Simulation summary

interstitial H in amorphous InGaZnO4 of low density (4.75 g/cm³), mean over 3 sites with 1 Ga + 1 Zn around the hydroxyl's O
functional: HSE06
remark: a learned potential made the glass; not checked against measurements
lowest single-hop barrier, charge +1, proton hopping to another O: 0.84 eV

H interstitial in amorphous In-Ga-Zn-O (In:Ga:Zn = 1:4:1), average over 5 sites with 2 Ga around the site
functional: HSE06
remark: a learned potential made the glass; not checked against measurements; in r2SCAN it would probably ionise first at some sites; a larger cell would probably lower r2SCAN's barrier at some sites
lowest single-hop barrier from metal-bound H to hydroxyl, charge state -1: 1.07 eV

single hydrogen atom at an oxygen vacancy site in amorphous In-Ga-Zn oxide, cation ratio In:Ga:Zn = 3:2:1, averaged over 3 sites with neighbourhood 3 In + 1 Ga
functional: HSE06
remark: a learned potential made the glass; not checked against measurements; in r2SCAN it would probably ionise first at some sites
lowest single-hop barrier from metal-bound H to hydroxyl, charge state +1: 1.45 eV

oxygen vacancy in amorphous mixed Ga–Zn oxide, metal ratio Ga:Zn = 5:1, site average
functional: DD-PBE0
remark: a learned potential made the glass; not checked against measurements; in r2SCAN it would probably ionise first at most sites; a larger cell would probably lower r2SCAN's barrier at most sites
lowest single-hop vacancy migration barrier, charge 0: 2.12 eV

interstitial hydrogen in amorphous indium zinc oxide (In:Zn = 1:2), site average
functional: DD-PBE0
remark: a learned potential made the glass; not checked against measurements; in r2SCAN it would probably ionise first at some sites; a larger cell would probably lower r2SCAN's barrier at some sites
lowest barrier for a single H hop between metal atoms, charge state -1: 0.70 eV

V_O+H complex in a-GaZnO with Ga:Zn = 1:5, averaged over 3 sites with neighbourhood 2 Ga + 1 Zn
functional: HSE06
remark: a learned potential made the glass; not checked against measurements
lowest single-hop barrier from metal-bound H to hydroxyl, charge state +1: 1.36 eV
lowest barrier for a single H hop between metal atoms, charge state +1: 1.59 eV

V_O+H complex in a-InGaO with In:Ga = 2:1, average over 4 sites with 4 In around the site
functional: HSE06
remark: a learned potential made the glass; not checked against measurements; in r2SCAN it would probably ionise first at some sites
lowest single-hop barrier from metal-bound H to hydroxyl, charge state +1: 1.24 eV

an O vacancy in amorphous In-Ga oxide (In:Ga = 1:5), mean over sites
functional: HISS
remark: a learned potential made the glass; not checked against measurements
lowest single-hop vacancy migration barrier, charge +2: 0.75 eV

V_O+H complex in a-InGaO with In:Ga = 1:2, averaged over 3 sites with neighbourhood 1 In + 3 Ga
functional: HSE06
remark: a learned potential made the glass; not checked against measurements
lowest single-hop barrier from metal-bound H to hydroxyl, charge state +1: 1.41 eV

single hydrogen atom at an oxygen vacancy site in amorphous In-Ga-Zn oxide, cation ratio In:Ga:Zn = 2:1:1, site average
functional: HISS
remark: a learned potential made the glass; not checked against measurements
lowest single-hop barrier from metal-bound H to hydroxyl, charge state +1: 1.49 eV
lowest barrier for a single H hop between metal atoms, charge state +1: 1.85 eV

single hydrogen atom at an oxygen vacancy site in amorphous In-Ga-Zn oxide, cation ratio In:Ga:Zn = 5:1:3, site average
functional: r2SCAN
remark: a learned potential made the glass; not checked against measurements; in r2SCAN it would probably ionise first at some sites
lowest barrier for a single H hop between metal atoms, charge state +1: 1.77 eV
lowest single-hop barrier from metal-bound H to hydroxyl, charge state +1: 1.25 eV

interstitial H in amorphous In-Ga oxide (In:Ga = 3:1), mean over sites
functional: r2SCAN
remark: a learned potential made the glass; not checked against measurements
lowest single-hop barrier, charge +1, proton hopping to another O: 0.53 eV

an O vacancy in amorphous In-Ga-Zn oxide (In:Ga:Zn = 1:2:1), mean over 6 sites with 2 Ga + 1 Zn around the O site
functional: HSE06
remark: a learned potential made the glass; not checked against measurements
lowest single-hop vacancy migration barrier, charge +2: 0.73 eV

V_O-2H complex in a-InGaZnO with In:Ga:Zn = 2:1:2, site average
functional: HSE06
remark: a learned potential made the glass; not checked against measurements
lowest barrier for a single H hop between metal atoms, charge state 0: 0.55 eV

interstitial hydrogen in amorphous gallium zinc oxide (Ga:Zn = 1:2), 6-site average, hydroxyl O surrounded by 1 Ga and 2 Zn
functional: HSE06
remark: a learned potential made the glass; not checked against measurements
lowest single-hop barrier, charge +1, proton hopping to another O: 0.52 eV

an O vacancy in amorphous In-Ga oxide (In:Ga = 1:1), mean over 5 sites with 3 In + 1 Ga around the O site
functional: HSE06
remark: a learned potential made the glass; not checked against measurements
lowest single-hop vacancy migration barrier, charge +2: 0.65 eV

interstitial H in amorphous In-Zn oxide (In:Zn = 5:1), mean over sites
functional: r2SCAN
remark: a learned potential made the glass; not checked against measurements
lowest single-hop barrier, charge +1, proton hopping to another O: 0.65 eV

V_O+H complex in a-GaZnO with Ga:Zn = 2:1, averaged over 12 sites with neighbourhood 2 Ga + 1 Zn
functional: HSE06
remark: a learned potential made the glass; not checked against measurements
lowest single-hop barrier from metal-bound H to hydroxyl, charge state +1: 1.38 eV

interstitial hydrogen in amorphous indium zinc oxide (In:Zn = 2:1), mean over 8 sites with 3 In around the hydroxyl's O
functional: HSE06
remark: a learned potential made the glass; not checked against measurements
lowest single-hop barrier, charge +1, proton hopping to another O: 0.73 eV

oxygen vacancy in amorphous mixed Ga–Zn oxide, metal ratio Ga:Zn = 1:1, site average
functional: DD-PBE0
remark: a learned potential made the glass; not checked against measurements
lowest single-hop vacancy migration barrier, charge +2: 0.80 eV

interstitial H in amorphous In-Ga-Zn oxide (In:Ga:Zn = 10:1:1), mean over 6 sites with 2 In around the hydroxyl's O
functional: HSE06
remark: a learned potential made the glass; not checked against measurements
lowest single-hop barrier, charge +1, proton hopping to another O: 0.63 eV

an O vacancy in amorphous In-Ga-Zn oxide (In:Ga:Zn = 2:1:3), mean over 5 sites with 2 In + 1 Zn around the O site
functional: HSE06
remark: a learned potential made the glass; not checked against measurements
lowest single-hop vacancy migration barrier, charge +2: 0.46 eV

an interstitial H2 molecule in amorphous In-Zn oxide (In:Zn = 1:1), mean over sites beside voids
functional: HSE06
remark: a learned potential made the glass; not checked against measurements
lowest single-hop Ea (H2 → metal–H + OH, q = 0): 0.42 eV
lowest barrier for an elementary H2 migration step at charge 0: 1.09 eV

oxygen vacancy in 1:1:4 amorphous In-Ga-Zn oxide (In:Ga:Zn cation ratio), site average
functional: HSE06
remark: a learned potential made the glass; not checked against measurements
lowest single-hop vacancy migration barrier, charge +2: 0.63 eV